First-principles data

formula; space group; experiment; method; result
AuV5; P-3c1, No. 165; -; DFT-r2SCAN; "density 8.94 g/cm³; energy above competing phases -34 meV/atom; cohesive energy 4.59 eV/atom; states at Fermi level 0.76 per eV per atom"
HgAg2GeSeS3; Cm, No. 8; -; r2SCAN+rVV10; "density 5.90 g/cm³; energy above competing phases 22 meV/atom; cohesive energy 3.15 eV/atom"
LiScSe2; R-3m; -; DFT-r2SCAN; "density 4.22 g/cm³; energy above competing phases -64 meV/atom"
PtLuP; Pnma, No. 62; -; DFT-r2SCAN; "density 12.86 g/cm³; cohesive energy 5.82 eV/atom; states at Fermi level 0.09 per eV per atom"
AlLaSrO4; I4mm, No. 107; AlLaSrO4 (tetragonal, I4/mmm): density = 5.93 g/cm³; DFT-r2SCAN; "density 5.94 g/cm³; energy above competing phases 5 meV/atom; cohesive energy 6.40 eV/atom"
InYSe2; R-3m, No. 166; -; r2SCAN+rVV10; "density 5.34 g/cm³; energy above competing phases 32 meV/atom; cohesive energy 4.59 eV/atom"
Zn16O15N; Cm, No. 8; -; B3LYP; "density 5.48 g/cm³; energy above competing phases 58 meV/atom"
TmSbO4; P-1, No. 2; -; DFT-r2SCAN; "density 8.10 g/cm³; energy above competing phases -93 meV/atom"